DFT results

## bare, unpassivated (1̄11) surface of the monoclinic polymorph of HfO₂, C atom (in C3H5O2; bonded to 2 O and C) of reacted EtCOOH (split into C3H5O2 (on Hf) and H (on O)), coverage 0.76 per nm²
r2SCAN ΔSCF on r2SCAN+rVV10 geometries results
remark: not checked against measurements; other products may be lower; less sure, as electrons probably drifted into a level that the hole pulls down
core-level C 1s binding-energy shift relative to C bonded to 2 O and C in gaseous EtCOOH: -1.13 eV
final-state (screening) part of the C 1s shift (relative to C bonded to 2 O and C in gaseous EtCOOH): -1.91 eV

## nitrided SiO2 on the polar faces of 4H-SiC, C atom (bonded to 4 Si at 1.88 to 1.91 Å; 2.8 Å from the defect's centre; 1.3 Å into the 4H-SiC from the interface at the Si face (0001) of 4H-SiC) at interstitial H (charge 0; spin moment 1 μB; 1.5 Å into the amorphous SiO2 from the interface at the Si face (0001) of 4H-SiC) in a stack
PBEsol ΔSCF on HSE06 geometries results
remark: atoms' shifts narrowly missed their lab check; one small model of the interface; the mean of any spin-split line; includes a wider rearrangement of the stack; atoms move off their sites
C 1s core-level shift (CLS) referenced to the average binding energy inside the 4H-SiC with the defect absent: 0.15 eV

## bare, unpassivated (1̄11) surface of the monoclinic polymorph of ZrO₂, C atom (bonded to 2 H, C and Zn, and to Zr of the surface) of intact adsorbed ZnEt2, coverage 0.75 per nm²
HSE06 ΔSCF on r2SCAN+rVV10 geometries results
remark: not checked against measurements
C 1s chemical shift relative to C bonded to 2 H, C and Zn in gas-phase Zn(C2H5)2: -0.91 eV

## CH₃-capped (101) facet of SiO₂ in the α-cristobalite phase with 4.9 Si–CH₃ bonds per nm², C atom (in CHF2; bonded to H and 2 F, and to C of the surface) of reacted CF2 (turned into CHF2 (with H from the slab, on C)), coverage 0.61 per nm²
PBEsol ΔSCF on r2SCAN+rVV10 geometries results
remark: not checked against measurements; other products may be lower
C 1s core-level shift with respect to C bound to 2 F atoms in gaseous CF₂: -3.68 eV

## bare amorphous Al₂O₃ substrate, C atom (in C5H7O2; bonded to O and 2 C; one of 2 alike) of reacted acetylacetone (enol) (split into C5H7O2 (on Al) and H (on O)), coverage 0.90 per nm²
r2SCAN ΔSCF on r2SCAN+rVV10 geometries results
remark: not checked against measurements; one small patch, and a learned potential made the glass; other products may be lower; less sure, as electrons probably drifted into a level that the hole pulls down
core-electron binding-energy shift of C 1s relative to C bonded to O and 2 C in Hacac vapour, C–O 1.25 Å, C–C 1.43 to 1.50 Å: 0.47 eV
final-state (screening) part of the C 1s shift (relative to C bonded to O and 2 C in gaseous Hacac, C-O 1.25 Å, C-C 1.43 to 1.50 Å): -0.98 eV

## (0001) surface of ruthenium with every fcc hollow occupied by one hydrogen atom, C atom (in C9H24NO3Si, which has no bond to the surface; bonded to 2 H, O and C; 3.9 Å above the adsorbate-free surface's top heavy atom) of reacted (3-aminopropyl)triethoxysilane (turned into C9H24NO3Si (with H from the slab, with no bond to the surface)), coverage 0.63 per nm²
r2SCAN ΔSCF on r2SCAN+rVV10 geometries results
remark: not checked against measurements; other products may be lower; the hole is probably overscreened in this small cell
core-level C 1s binding-energy shift (relative to C bonded to 2 H, O and C in gaseous APTES, after adding the adsorbate-free surface's work function): -0.17 eV